DFT results

compound, case, method, remark, result
Ru(0001) with a quarter monolayer of atomic oxygen adsorbed at hcp hollows in a (2×2) arrangement, "S atom (bonded to H and C, and to Ru of the surface; donating an H bond to O) of intact adsorbed BuSH, areal coverage of 0.99 per square nanometer", PBEsol ΔSCF on r2SCAN+rVV10 geometries, not checked against measurements, "core-level S 2p3/2 binding-energy shift (relative to S bonded to H and C in gaseous BuSH, after adding the adsorbate-free surface's work function) -0.47 eV"
bare Mo(110), "S atom (in CH3S; bonded to C, and to 3 Mo of the surface) of reacted MeSH (split into CH3S (on Mo) and H (on Mo)), coverage 0.89 per nm²", r2SCAN ΔSCF on r2SCAN+rVV10 geometries, not checked against measurements; other products may be lower, "core-level S 2p3/2 binding-energy shift (relative to S bonded to H and C in gaseous MeSH, after adding the adsorbate-free surface's work function) -1.97 eV; initial-state part of the S 2p3/2 shift (relative to S bonded to H and C in gaseous MeSH, after adding the adsorbate-free surface's work function) 1.89 eV; final-state (screening) part of the S 2p3/2 shift (relative to S bonded to H and C in gaseous MeSH, after adding the adsorbate-free surface's work function) -3.86 eV"
(101) surface of α-cristobalite SiO2 with a single-silanol density of 4.9 nm⁻², "S atom (in C7H12HfNS; bonded to H and Hf; accepting an H bond from O, donating an H bond to O) of the adsorbed product of the step O-Hf(C5H5)(NMe2)2* + H2S → O-Hf(C5H5)(NMe2)(SH)* + HNMe2 (earlier: HfCp(NMe2)3 binds at O-H and loses NMe2 as HNMe2), areal coverage of 0.61 per square nanometer", PBEsol ΔSCF on r2SCAN+rVV10 geometries, not checked against measurements; the product may have lower forms, S 2p3/2 binding energy shift relative to S bonded to 2 H in gas-phase H2S -2.29 eV
bare alpha-Al2O3 (0001), "S atom (bonded to 2 C) of intact adsorbed thiophene, areal coverage of 0.73 per square nanometer", HSE06 ΔSCF on r2SCAN+rVV10 geometries, not checked against measurements, core-level S 2p3/2 binding-energy shift (relative to S bonded to 2 C in gaseous thiophene) 0.14 eV
bare (110) face of RuAl, "S atom (in C4H9S; bonded to C, and to 2 Ru of the surface) of reacted BuSH (split into C4H9S (on Ru) and H (on Ru)), areal coverage of 1.00 per square nanometer", RPBE ΔSCF on r2SCAN+rVV10 geometries, not checked against measurements; other products may be lower, "core-level S 2p3/2 binding-energy shift (relative to S bonded to H and C in gaseous BuSH, after adding the adsorbate-free surface's work function) -2.11 eV"
"bare NiSi (010) substrate (Pnma axes, b < a, c)", "S atom (in F3S; bonded to 3 F, and to Ni of the surface) of reacted SF6 (split into F3S (on Ni) and 3 × F (on Si)), areal coverage of 0.89 per square nanometer", r2SCAN ΔSCF on r2SCAN+rVV10 geometries, "not checked against measurements; the thin slab distorts; the surface is metastable, as it has a lower form; other products may be lower", "E_B(S 2p3/2) + Φ(adsorbate-free surface) − E_B(S 2p3/2 of S bonded to 6 F in gas-phase SF6) -7.82 eV; initial-state S 2p3/2 binding energy shift (vs. S bound to 6 F in gaseous SF6, work function of the adsorbate-free surface added) -3.22 eV; S 2p3/2 binding-energy shift due to final-state effects, relative to sulfur bonded to 6 fluorine atoms in gaseous SF6, after adding the work function of the surface without adsorbates -4.60 eV"
"Si(100)-(2×1), with one OH and one H on each dimer, and every OH on the same side of the row", "S atom (in CH4O2S, which has no bond to the surface; bonded to 2 O and C) of reacted MeSO3H (split into CH4O2S (with no bond to the surface) and O (on Si)), coverage 0.85 per nm²", HSE06 ΔSCF on r2SCAN+rVV10 geometries, not checked against measurements; other products may be lower, chemical shift ΔE_b of the S 2p3/2 core level relative to S with 3 O and one C as bonded neighbours in an isolated CH3SO3H molecule -4.17 eV
bare m-HfO2(001) surface, "S atom (bonded to H and C, and to Hf of the surface; donating an H bond to O) of intact adsorbed EtSH, areal coverage of 0.95 per square nanometer", HSE06 ΔSCF on r2SCAN+rVV10 geometries, "not checked against measurements; the surface is metastable, as it has a lower form; at best metastable, as a reacted form is lower", S 2p3/2 core-level shift (CLS) referenced to S bonded to H and C in gas-phase C2H5SH 0.00 eV
bare Rh(111) slab, "S atom (in F3S; bonded to 3 F, and to Rh of the surface) of reacted SF6 (split into F3S (on Rh) and 3 × F (on Rh)), areal coverage of 1.01 per square nanometer", r2SCAN ΔSCF on r2SCAN+rVV10 geometries, not checked against measurements; other products may be lower, "E_B(S 2p3/2) + Φ(adsorbate-free surface) − E_B(S 2p3/2 of S bonded to 6 F in gas-phase SF6) -7.33 eV; initial-state S 2p3/2 binding energy shift (vs. S bound to 6 F in gaseous SF6, work function of the adsorbate-free surface added) -3.27 eV; S 2p3/2 binding-energy shift due to final-state effects, relative to sulfur bonded to 6 fluorine atoms in gaseous SF6, after adding the work function of the surface without adsorbates -4.06 eV"
bare W(110), "S atom (in C6H5S; bonded to C, and to 3 W of the surface) of reacted PhSH (split into C6H5S (on W) and H (on W)), coverage 0.88 per nm²", RPBE ΔSCF on r2SCAN+rVV10 geometries, not checked against measurements; other products may be lower, "core-level S 2p3/2 binding-energy shift (relative to S bonded to H and C in gaseous PhSH, after adding the adsorbate-free surface's work function) -1.60 eV"
(111) surface of iridium with 25% of its fcc hollows occupied by oxygen in a 2×2 superstructure, "S atom (in F2S; bonded to 2 F, and to O and Ir of the surface) of reacted SF4 (split into F2OS (with O from the slab, on Ir) and 2 × F (on Ir)), areal coverage of 0.98 per square nanometer", PBEsol ΔSCF on r2SCAN+rVV10 geometries, not checked against measurements; other products may be lower, E_B(S 2p3/2) + Φ(adsorbate-free surface) − E_B(S 2p3/2 of S bonded to 4 F in gas-phase SF4) -4.08 eV
bare Co(0001) slab, "S atom (in C6H5S; bonded to C, and to 2 Co of the surface) of reacted PhSH (split into C6H5S (on Co) and H (on Co)), areal coverage of 1.19 per square nanometer", r2SCAN ΔSCF on r2SCAN+rVV10 geometries, not checked against measurements; other products may be lower, "core-level S 2p3/2 binding-energy shift (relative to S bonded to H and C in gaseous PhSH, after adding the adsorbate-free surface's work function) -2.10 eV; initial-state part of the S 2p3/2 shift (relative to S bonded to H and C in gaseous PhSH, after adding the adsorbate-free surface's work function) 1.17 eV; final-state (screening) part of the S 2p3/2 shift (relative to S bonded to H and C in gaseous PhSH, after adding the adsorbate-free surface's work function) -3.27 eV"